First-principles data

## clean Cu(111) surface, reaction HfCl4 → HfCl3* + Cl* at a full inhibitor layer of butanoic acid (bound by nPrCOOH → C4H7O2* + ½ H2; 6.1 per nm²), less one molecule per cell,, 1.48 nm² surface unit cell, gas-phase pressure of 10 Pa
transition-state theory on rev-vdW-DF2//r2SCAN+rVV10 results
remark: not checked against measurements; from a constrained structure, not a true saddle; the inhibitors move aside, over an unknown barrier; the top may be a constrained point on the way into the layer; with estimated vibrations
log10(net TOF / s⁻¹) at 150 °C, without competing reactions: -9.5
log10(net TOF / s⁻¹) at 250 °C, without competing reactions: -7.8
log10(net TOF / s⁻¹) at 350 °C, without competing reactions: -6.6

## bare TiN(100) surface, reaction MoCl5 → MoCl4* + Cl* at a full inhibitor layer of benzoic acid (bound by PhCOOH → C7H5O2* + ½ H2; 5.6 per nm²), less one molecule per cell,, 1.78 nm² surface unit cell
rev-vdW-DF2//r2SCAN+rVV10 results
remark: not checked against measurements; the top may be a constrained point on the way into the layer
transition-state energy referenced to the reactants at infinite separation: 1.79 eV
inhibitor-induced shift in transition-state energy (inhibited minus uninhibited surface, each at its best site): 6.62 eV

## hydroxylated (1̄11) surface of monoclinic HfO₂ with terminal and bridging OH coverages of 2.3 and 2.3 nm⁻², respectively, bis(ethylcyclopentadienyl)ruthenium adsorbed on a full inhibitor layer of (dimethylamino)trimethylsilane (bound by SiMe3(NMe2) + H* → SiC3H9* + C2H7N; 3.1 per nm²), 1.31 nm² surface unit cell, gas-phase pressure of 10 Pa
transition-state theory on rev-vdW-DF2//r2SCAN+rVV10 results
remark: not checked against measurements; crowded by its periodic images; with estimated vibrations
common logarithm of the fraction of sites occupied by the intact molecule at equilibrium at 250 °C, disregarding reactions: -9.7

## clean Ru(0001) surface, reaction [C8H17S]* + HfCp(NMe2)3 → NMe2* + [C8H17S]Hf(C5H5)(NMe2)2 (HfCp(NMe2)3 = (cyclopentadienyl)tris(dimethylamido)hafnium) at a full inhibitor layer of 1-octanethiol (bound by OctSH → C8H17S* + ½ H2; 5.7 per nm²), less one molecule per cell,, 1.57 nm² surface unit cell, gas-phase pressure of 10 Pa
transition-state theory on r2SCAN+rVV10 results
remark: not checked against measurements; from a constrained structure, not a true saddle; the reference layer relaxed to a lower form; with estimated vibrations
log10 of the prefactor of the reaction from the adsorbed state in s⁻¹ at 250 °C: 8.4
log10 of the surface reaction rate constant relative to the adsorbed state, k in s⁻¹, T = 250 °C: -43.8

## methylated amorphous SiO2 (a model of SiOCH), with 2.8 Si-CH3 and 1.4 OH per nm², reaction O-H* + Cu(dmap)2 → O-Cu(dmap)* + Hdmap (Cu(dmap)2 = bis(1-dimethylamino-2-propoxo)copper), 1.45 nm² cell
r2SCAN+rVV10 results
remark: one patch of a glass that a learned potential made; the slab may have a lower form
H–O separation at the saddle point for the bond that forms: 1.00 angstrom
Cu–O separation at the saddle point for the bond that forms: 2.12 angstrom
d_TS(O–H) of the bond cleaved in the reaction: 1.60 angstrom
d_TS(Cu–O) of the bond cleaved in the reaction: 2.39 angstrom
d_TS(Cu–N) of the bond cleaved in the reaction: 2.06 angstrom
lower bound on the magnitude of the imaginary vibrational frequency at the transition state: 68 1/cm

## clean W(110) surface, Si2Cl6 adsorbed on a full inhibitor layer of butanethiol (bound by BuSH → C4H9S* + ½ H2; 6.1 per nm²), 1.48 nm² surface unit cell, gas-phase pressure of 10 Pa
transition-state theory on rev-vdW-DF2//r2SCAN+rVV10 results
remark: not checked against measurements; with estimated vibrations
common logarithm of the fraction of sites occupied by the intact molecule at equilibrium at 400 °C, disregarding reactions: -11.6

## amorphous Si3N4 with 4.3 NH2 and 4.3 NH per nm², reaction N-H* + Hf(NMe2)4 → N-Hf(NMe2)3* + HNMe2 (Hf(NMe2)4 = tetrakis(dimethylamido)hafnium) at a full inhibitor layer of phenol (bound by phenol → C6H5O* + H*; 1.7 per nm²), less one molecule per cell,, 1.16 nm² cell, gas at 10 Pa
transition-state theory on optB88-vdW//r2SCAN+rVV10 results
remark: not checked against measurements; its edge-sharing tetrahedra may be unusually reactive; one patch of a glass that a learned potential made; the slab has a lower form; with estimated vibrations
Arrhenius activation energy of the reaction from the adsorbed state at 250 °C: 0.40 eV
log10 of the surface reaction rate constant relative to the adsorbed state, k in s⁻¹, T = 250 °C: 9.3
log k_b (base 10, backward reaction, s⁻¹) at 250 °C: 9.3
lg of the reactive collision probability at the surface at 250 °C: -1.1

## Ru(0001) surface covered by disordered RuO₂ with 3.8 OH/nm² (Ru native-oxide model), reaction O-H* + HfCpCl3 → O-HfCl3* + CpH (HfCpCl3 = trichloro(cyclopentadienyl)hafnium), 1.57 nm² surface unit cell
rev-vdW-DF2//r2SCAN+rVV10 results
remark: r2SCAN+rVV10 missed its lab check on barriers; a structure isn't fully relaxed; includes a change of the surface's moments; its electronic state is in doubt; one patch of a glass that a learned potential made
activation barrier from the adsorbed state: 1.04 eV

## Mo native oxide, modeled as a-MoO₃ with 4.1 OH/nm², H2 adsorbed on a full inhibitor layer of butanethiol (bound by BuSH + OH* → C4H9S* + H2O; 4.1 per nm²), 1.46 nm² surface unit cell
rev-vdW-DF2//r2SCAN+rVV10 results
remark: r2SCAN+rVV10 missed its lab check on layers' densities and losses; one patch of a glass that a learned potential made
non-dissociative adsorption energy (negative if bound): -0.06 eV